the Ga2AlP2Sb(1 0 0) surface (Imm2, orthorhombic) (8.0 Å film) was studied in r2SCAN meta-GGA, where its surface formation energy equals 0.71 J/m2.

The (100) surface of TiCoPtGa (I-4m2) (7.7 Å film) was studied in SCAN+rVV10 (remark: doubtful: it includes the strain energy of another functional's geometry), where its surface formation energy equals 2.71 J/m2.

Within r2SCAN meta-GGA, the Ga4NP2As(0 1 0) surface (Cm, monoclinic) (7.4 Å film) is found to have a surface formation energy of 0.70 J/m2.

the hcp Ba(10-10) surface (3.8 Å film) was studied in DFT (PBEsol), where its surface formation energy equals 0.42 J/m2.

the Mo3Ge2Si4(1 1 0) surface (I4/mmm, tetragonal) (9.1 Å film) was studied in SevenNet-0 (machine-learned potential), where its surface formation energy equals 0.92 J/m2.

the BaZn2Si2(1 0 0) surface (I4/mmm, tetragonal) (4.4 Å film) was studied in r2SCAN+SOC, where its surface formation energy equals 0.84 J/m2.

Within PET-MAD-S 1.6 (machine-learned potential), the Ti2Ag(1 0 0) surface (I4/mmm, tetragonal) (4.4 Å film) is found to have a surface formation energy of 2.04 J/m2.

The (100) surface of Sc6Zr2O (C2/m) (17.4 Å film) was studied in DFT (PBEsol), where its surface formation energy equals 1.48 J/m2.

Within HSE06 hybrid DFT, the La4PdAg3(1 1 0) surface (P4/mmm, tetragonal) (7.9 Å film) (remark: doubtful: it includes the strain energy of another functional's geometry) is found to have a surface formation energy of 0.79 J/m2.

Within HISS, the V7Ru5(0 1 0) surface (Cmmm, orthorhombic) (6.3 Å film) (remark: doubtful: it includes the strain energy of another functional's geometry) is found to have a surface formation energy of 2.87 J/m2.

the VMoSi(10-10) surface (P-62m, hexagonal) (23.0 Å film) was studied in HSE06 hybrid DFT (remark: doubtful: it includes the strain energy of another functional's geometry), where its surface formation energy equals 2.64 J/m2.

Within r2SCAN meta-GGA, the BaPd2Ge(11-20) surface (P63/mmc, hexagonal) (8.8 Å film) is found to have a surface formation energy of 0.90 J/m2.

Within r2SCAN+rVV10, the K3H2F(1 0 0) surface (Immm, orthorhombic) (3.9 Å film) is found to have a surface formation energy of 0.31 J/m2.

Within r2SCAN meta-GGA, the Rb2CrCl4(1 0 0) surface (I4/mmm, tetragonal) (12.4 Å film) is found to have a surface formation energy of 0.21 J/m2.

Within r2SCAN meta-GGA, the Ca3Mg4Sc(1 1 0) surface (P4/mmm, tetragonal) (13.4 Å film) is found to have a surface formation energy of 0.72 J/m2.

the Ca2MgNi2(1 0 0) surface (Immm, orthorhombic) (6.2 Å film) was studied in r2SCAN+rVV10, where its surface formation energy equals 1.13 J/m2.

Within r2SCAN meta-GGA, the La2Ni2Ga(1 0 0) surface (P4/mbm, tetragonal) (3.6 Å film) is found to have a surface formation energy of 1.03 J/m2.

the Y2CN2O2(11-20) surface (P-3m1, trigonal) (5.5 Å film) was studied in HSE12 (remark: doubtful: it includes the strain energy of another functional's geometry), where its surface formation energy equals 1.09 J/m2.

Within DFT (PBEsol), the NbCoCuIn(1 1 0) surface (F-43m, cubic) (6.5 Å film) is found to have a surface formation energy of 1.91 J/m2.

Within EAM (force field), the Ni8Al(0 0 1) surface (I4/mmm, tetragonal) (3.5 Å film) is found to have a surface formation energy of 2.08 J/m2.

the Zn2InAl2(1 0 0) surface (I4/mmm, tetragonal) (4.0 Å film) was studied in r2SCAN+SOC, where its surface formation energy equals 0.92 J/m2.

The (110) surface of Ta5Mo3 (P4/mmm) (6.8 Å film) was studied in DFT (PBEsol), where its surface formation energy equals 2.92 J/m2.

Within N12, the (101) surface of Rh5Zn4Si (P4/mmm) (11.6 Å film) (remark: doubtful: it includes the strain energy of another functional's geometry) is found to have a surface formation energy of 2.20 J/m2.

Within PET-MAD-S 1.6 (machine-learned potential), the (100) surface of HfPt2Cu (I4/mmm) (7.9 Å film) is found to have a surface formation energy of 2.30 J/m2.